Calculated properties

According to BLYP, CsPtF6(11-20) surface [R-3m] (8.0-Å-thick slab) has an electronic density of states near the Fermi level (within about 0.2 eV) of 1.753 states/eV per atom.
At the BLYP level, a thin (110)-oriented layer of RhPdZnGa (thickness of about 8 Å, with substitution of the outermost Ga by Al) (remark: doubtful) shows an electronic density of states near the Fermi level (within about 0.2 eV) of 0.377 states/eV per atom.
According to hybrid DFT (HSE06), LaIrSb [P-62m] has an electronic density of states near the Fermi level (within about 0.2 eV) of 0.446 states/eV per atom.
According to DFT (r2SCAN), Pd2NiAu(11-20) surface [R-3m] (8.3-Å-thick slab) has an electronic density of states near the Fermi level (within about 0.2 eV) of 0.584 states/eV per atom, a near-EF spin polarization of -51.51 % and a maximum site-projected spin moment of 1.189 μ_B.
According to hybrid DFT (HSE06), ZrAgAl(110) surface [Cmcm] (9.1-Å-thick slab) has an electronic density of states near the Fermi level (within about 0.2 eV) of 0.554 states/eV per atom.
According to DFT (r2SCAN), the (110) surface of ScAuAgGa [F-43m] (4.6 Å film) has an electronic density of states near the Fermi level (within about 0.2 eV) of 0.474 states/eV per atom.
At the N12 level, Ni2CuIn2(10-10) surface [P-3m1] (3.6-Å-thick slab) (remark: doubtful) shows an electronic density of states near the Fermi level (within about 0.2 eV) of 0.841 states/eV per atom.
According to r2SCAN+rVV10, Ti5WCo4(110) surface [P4/mmm] (8.5-Å-thick slab) has an electronic density of states near the Fermi level (within about 0.2 eV) of 0.841 states/eV per atom.
According to DFT (PBEsol), Sc3PdGa2(101) surface [P4/mmm] (6.3-Å-thick slab) has an electronic density of states near the Fermi level (within about 0.2 eV) of 0.968 states/eV per atom.
At the DFT (r2SCAN) level, SrFe2NAs(100) surface [Cmcm] (7.7-Å-thick slab) shows an electronic density of states near the Fermi level (within about 0.2 eV) of 0.389 states/eV per atom, a near-EF spin polarization of -24.08 % and a maximum site-projected spin moment of 2.675 μ_B.
According to hybrid DFT (HSE06), the (110) surface of Mg2ScPd [F-43m] (4.7 Å film) has an electronic density of states near the Fermi level (within about 0.2 eV) of 0.744 states/eV per atom.
At the hybrid DFT (HSE06) level, the (10-10) surface of Sr3AuIn3Ge2 [P-62m] (6.5 Å film) shows an electronic density of states near the Fermi level (within about 0.2 eV) of 0.741 states/eV per atom.
At the rVV10 level, the (101) surface of W2Mo5 [I4/mmm] (9.3 Å film) (remark: doubtful) shows an electronic density of states near the Fermi level (within about 0.2 eV) of 0.828 states/eV per atom.
According to DFT (r2SCAN), MnFeS3 [P21/m] has an electronic density of states near the Fermi level (within about 0.2 eV) of 0.268 states/eV per atom, a near-EF spin polarization of 29.08 % and a maximum site-projected spin moment of 3.451 μ_B.
At the r2SCAN+rVV10 level, Zr4MnRh3(110) surface [P4/mmm] (4.6-Å-thick slab) (remark: doubtful) shows an electronic density of states near the Fermi level (within about 0.2 eV) of 0.896 states/eV per atom.
According to r2SCAN+SOC, Hf5MoRu4(101) surface [P4/mmm] (6.3-Å-thick slab) has an electronic density of states near the Fermi level (within about 0.2 eV) of 0.622 states/eV per atom.
According to DFT (r2SCAN), Sr2AgZn(110) surface [P4/mmm] (5.4-Å-thick slab) has an electronic density of states near the Fermi level (within about 0.2 eV) of 0.916 states/eV per atom.
According to DFT (r2SCAN), Ru4Co(0001) surface [R-3m] (10.6-Å-thick slab) has an electronic density of states near the Fermi level (within about 0.2 eV) of 1.236 states/eV per atom and a near-EF spin polarization of 6.36 %.
According to r2SCAN+rVV10, the (001) surface of FeAlGe [P4/nmm] (10.9 Å film) has an electronic density of states near the Fermi level (within about 0.2 eV) of 0.525 states/eV per atom.
According to hybrid DFT (HSE06), Ta4WC5(100) surface [C2/m] (18.0-Å-thick slab) has an electronic density of states near the Fermi level (within about 0.2 eV) of 0.255 states/eV per atom.
According to MS-B86bl, CoNi4 [I4/m] has an electronic density of states near the Fermi level (within about 0.2 eV) of 0.989 states/eV per atom, a near-EF spin polarization of -68.96 % and a maximum site-projected spin moment of 1.806 μ_B.
According to HISS, SrIrNiSb2 [P4/nmm] has an electronic density of states near the Fermi level (within about 0.2 eV) of 0.350 states/eV per atom.
According to MVS, a thin (001)-oriented layer of YPt4Ge (thickness t ≈ 14 Å (ordered-cell indices), Lu substitution at the outermost Y sites) has an electronic density of states near the Fermi level (within about 0.2 eV) of 0.370 states/eV per atom.
At the HSE06+D3(BJ) level, a sheet of PdNb2Te6 [C2/m] (1 layer) shows an electronic density of states near the Fermi level (within about 0.2 eV) of 0.198 states/eV per atom.
At the HISS+SOC level, a two-dimensional crystal of Nb2WS4Se2 [Cm] (number of layers: 2) shows an electronic density of states near the Fermi level (within about 0.2 eV) of 0.456 states/eV per atom.
At the HISS level, TiRh2Al(100) surface [I4/mmm] (8.2-Å-thick slab) shows an electronic density of states near the Fermi level (within about 0.2 eV) of 0.459 states/eV per atom.
At the DFT (PBEsol) level, TiPd4Al3 [R-3m] shows an electronic density of states near the Fermi level (within about 0.2 eV) of 0.542 states/eV per atom, a second-order elastic constant C11 of 243.1 GPa, a second-order elastic constant C12 of 153.1 GPa, a second-order elastic constant C13 of 117.2 GPa, a second-order elastic constant C33 of 285.9 GPa and a second-order elastic constant C44 of 32.55 GPa.
At the MS-PBEl level, SnTe3 [P4/mmm] shows an electronic density of states near the Fermi level (within about 0.2 eV) of 0.474 states/eV per atom.
According to DFT (PBEsol), HfZrCN(100) surface [I-4m2] (9.2-Å-thick slab) has an electronic density of states near the Fermi level (within about 0.2 eV) of 0.178 states/eV per atom.
At the rVV10 level, TiSTe [R-3m] shows an electronic density of states near the Fermi level (within about 0.2 eV) of 0.499 states/eV per atom.
According to DFT (r2SCAN), Sn3AsTe2 [C2/m] has an electronic density of states near the Fermi level (within about 0.2 eV) of 0.452 states/eV per atom.
According to DFT (r2SCAN), Mg2Rh3Si(010) surface [Cmmm] (19.0-Å-thick slab) has an electronic density of states near the Fermi level (within about 0.2 eV) of 0.295 states/eV per atom.